We ran optB86b-vdW on monolayer SnS2 on a polar monolayer of α-In2Se3-type In2Te3 (2×2 on √3×√3 cells, rotated by 30°, the polar layer strained to fit, as the polar layer's dipole switches from away from SnS2 to toward it) (remark: not checked against measurements; rough, as the gap is nearly or fully closed; sensitive to the choice of valence shells) and found that its change in energy is -0.92 meV/Å².